Simulation summary

orthorhombic MoSi6W2 [C222, #21], (001)-oriented surface, film 19.9 angstroms in thickness
functional: WC
remark: doubtful: it includes the strain energy of another functional's geometry
surface energy γ: 2.2 J/m^2

GaAlN2 [R-3m], (11-20) surface, 8.9 Å film
functional: PBE
surface energy γ: 2.2 J/m^2

Mg5S4Te [I-4m2], (100) surface, 6.2 Å film
functional: PBEsol
surface energy γ: 0.6 J/m^2

rutile GeO2, (001)-oriented surface, film 8.7 angstroms in thickness
functional: PBEsol
remark: doubtful: it includes the strain energy of another functional's geometry
surface energy γ: 2.2 J/m^2

TlIn [R-3m], (11-20) surface, 10.4 Å film
functional: r2SCAN
remark: doubtful: it includes the strain energy of another functional's geometry
surface energy γ: 0.4 J/m^2

cubic ReSTe [F-43m, #216], (110)-oriented surface, film 8.8 angstroms in thickness
functional: LAK
remark: doubtful: it includes the strain energy of another functional's geometry
surface energy γ: 1.0 J/m^2

HfTiSi4 [F222], (110) surface, 8.5 Å film
functional: rev-vdW-DF2
remark: doubtful: it includes the strain energy of another functional's geometry
surface energy γ: 2.3 J/m^2

orthorhombic Co2Cu2Ni [Immm, #71], (001)-oriented surface, film 12.4 angstroms in thickness
functional: LDA
remark: doubtful: it includes the strain energy of another functional's geometry
surface energy γ: 3.9 J/m^2

Al, (111)-oriented surface, film 16.2 angstroms in thickness
functional: LDA
surface energy γ: 1.0 J/m^2
observed: Al (Fm-3m): mean surface energy = 0.98 J/m²

CuPt-ordered As2GaIn, (11-20)-oriented surface, film 10.4 angstroms in thickness
functional: PET-OMat-S (machine-learned potential)
surface energy γ: 0.4 J/m^2

tetragonal BCa3N3 [P4/mmm, #123], (110)-oriented surface, film 12.6 angstroms in thickness
functional: PBE
surface energy γ: 0.6 J/m^2

hexagonal N2TiZr [P-6m2, #187], (11-20)-oriented surface, film 4.6 angstroms in thickness
functional: LDA
remark: doubtful: it includes the strain energy of another functional's geometry
surface energy γ: 2.8 J/m^2

Sc4AlGaN6 [C2/m], (010) surface, 4.6 Å film
functional: PBE
remark: doubtful: it includes the strain energy of another functional's geometry
surface energy γ: 2.8 J/m^2

trigonal CuGaS2 [P3m1, #156], (11-20)-oriented surface, film 3.7 angstroms in thickness
functional: LDA
remark: doubtful: it includes the strain energy of another functional's geometry
surface energy γ: 0.4 J/m^2

rhombohedral Cs2O [R-3m, #166], (11-20)-oriented surface, film 4.3 angstroms in thickness
functional: PBE
surface energy γ: 0.1 J/m^2

orthorhombic InS [Pnnm, #58], (010)-oriented surface, film 5.3 angstroms in thickness
functional: r2SCAN
remark: doubtful: it includes the strain energy of another functional's geometry
surface energy γ: 0.8 J/m^2